Compound & Space group & System & Functional & Result \\
\hline
NbAg2CsSe4 & Ama2 & - & r2SCAN+rVV10 & net magnetic moment 0.00 μB/atom \\
LiSb4Te7 & P3m1 & - & r2SCAN+rVV10 & computed band gap 0.00 eV \\
NaCl-type scandium monosulfide & - & - & DFT (PBEsol) & shear modulus 58 GPa; Young's modulus 149 GPa \\
V2MnO5 & Cmcm & - & hybrid DFT (HSE06) & net magnetic moment 0.00 μB/atom \\
Hf4PdC3 & R-3m & - & DFT (r2SCAN) & net magnetic moment 0.00 μB/atom \\
PbGa4O8 & C2/m & (20-1) surface & DFT (r2SCAN) & ionization energy 8.03 eV \\
Sn4Sb3 & R-3m & - & Eliashberg theory (on r2SCAN's linear response, with PBEsol's spin-orbit correction) & Sommerfeld coefficient γ in r2SCAN, with any correction for spin-orbit coupling 7.35 mJ/(mol K²); superconducting temperature by anisotropic Eliashberg theory in r2SCAN, with any correction for spin-orbit coupling 0.5 K; electron-phonon coupling λ 0.47; superconducting temperature by isotropic Eliashberg theory 0.5 K; London penetration depth without defects in r2SCAN, with any correction for spin-orbit coupling 43 nm; coherence length without defects in r2SCAN, with any correction for spin-orbit coupling 2017 nm \\
Ga2Mg2Te2S3 & P-3m1 & - & r2SCAN+rVV10 & computed band gap 1.57 eV \\
AlKRb2F6 & Fm-3m & - & hybrid DFT (HSE06) & computed least direct gap 8.91 eV \\
Pt2Tm5Te2 & Cmcm & - & hybrid DFT (HSE06) & volume 25.5 Å³/atom \\
GaNiSc2Si5 & Amm2 & - & DFT (r2SCAN) & formation energy -0.45 eV/atom \\
Sc3YO6 & P2_1/m & - & r2SCANh & computed band gap 4.06 eV \\